First-principles data

At the DFT (LDA) level, CuIn [P6_3/mmc] shows a lowest optical-branch frequency at the BZ center (negative for an imaginary mode) of 109.8 cm-1.
According to GAM, MgSe [P4_2/mnm] (+0.8% equibiaxial strain in (100)) (remark: without LO-TO splitting) has a highest-frequency Γ mode without LO–TO splitting of 313 cm-1.
According to PET-OMAD-S (machine-learned potential), Hf2GaAl3 [R-3m] has a heat of formation of -0.45 eV atom⁻¹.
At the hybrid DFT (HSE06) level, ZrNbC2 [R-3m] shows a calculated VBM–CBM gap of 0.00 eV.
According to DFT (LDA), InSnSb2 [Cmmm] (on the lattice of AuSnSb2) has a DOS near EF (about ±0.2 eV) of 0.539 states/eV per atom.
According to mBEEF, Sn2Si2CGe3 [Amm2] (remark: doubtful: it includes the strain energy of another functional's geometry) has a heat of formation of 0.40 eV atom⁻¹.
At the hybrid DFT (HSE06) level, Pb4Ta2O9 [P6_3/m] shows a lowest optical-branch frequency at the BZ center (negative for an imaginary mode) of -41.53 cm-1.
At the PET-MAD-S 1.6+D3(BJ) (machine-learned potential) level, P2Te3 [C2/m] shows a bulk modulus B0 of 24 GPa.
At the MS2 level, CaCuZnAl [R3m] shows a volume of 20.0 Å³ per atom.
At the r2SCAN+D3(BJ) level, HfV2S6 [P-31m] shows a net spin moment of 0.22 μB/atom.
At the DFT (r2SCAN) level, La4Pt2Si5Ge [Fmm2] shows a DOS near EF (about ±0.4 eV) of 0.463 states/eV per atom, a maximum phonon frequency at Γ (simulation cell) of 390.6 cm-1 and an alloy formation enthalpy from the Pmm2 parent compounds La2PtGe3 and La2PtSi3 of -5.746 meV/atom.
At the DFT (r2SCAN) level, LaFe2Ge2 [I4/mmm] shows a DOS near EF (about ±0.2 eV) of 0.693 states/eV per atom.
At the hybrid DFT (HSE06) level, LiYS2 [I4_1/amd] (-1.6% equibiaxial strain in (001)) shows a calculated VBM–CBM gap of 2.97 eV.
At the DFT (PBEsol) level, TiSn2 [Fddd] shows a total EPC strength λ of 0.228 and an electron mean free path λ (300 K) of 11.01 nm.
At the DFT (LDA) level, La6InAgZn4 [I4/mmm] (remark: doubtful: it includes the strain energy of another functional's geometry) shows a heat of formation of -0.29 eV atom⁻¹.
According to r2SCAN0, BeZnTe2 [R3m] (+1.2% biaxial strain in the (0001) plane) has a calculated VBM–CBM gap of 3.63 eV.
According to v2-sregTM, Sn2WMoTe8 [P3m1] has a DOS near EF (about ±0.4 eV) of 0.372 states/eV per atom.
According to TASK, Ga3AlAs2N2 [Cmm2] has a DOS near EF (about ±0.2 eV) of 0.053 states/eV per atom.
According to hybrid DFT (HSE06), SrMgAuSi2 [F222] has a calculated VBM–CBM gap of 0.00 eV.
At the rMS-RPBEl level, Mg2ZnCdIn2 [P-4m2] shows a DOS near EF (about ±0.4 eV) of 0.349 states/eV per atom.
According to DFT (r2SCAN), Pb3S2Se [P-3m1] (remark: without LO-TO splitting) has a highest-frequency Γ mode without LO–TO splitting of 232 cm-1.
According to r2SCAN+rVV10, HPbSeCl [C2/m] (-1.5% biaxial strain in the (001) plane) has a longest Pb bond length in the first coordination shell of 2.898 Å and a strain along the (001) plane normal of 3.999 %.
According to PET-OMat-S (machine-learned potential), Mg3Y3RhSi2 [P-62m] (remark: without LO-TO splitting) has a highest-frequency Γ mode without LO–TO splitting of 297 cm-1.
At the PET-MAD-S 1.6 (machine-learned potential) level, FrCs3Br4Cl4 [Amm2] shows a modulus of rigidity (Hill average) of 7.99 GPa, an E_VRH of 19.64 GPa, a maximum phonon frequency at Γ (simulation cell) of 251.9 cm-1, an alloy formation enthalpy from the C2/m parent compounds FrBrCl and CsBrCl of -13.07 meV/atom, a Poisson's ratio νH in the Hill approximation of 0.229 and a polycrystalline P-wave velocity of 2.511 km s⁻¹.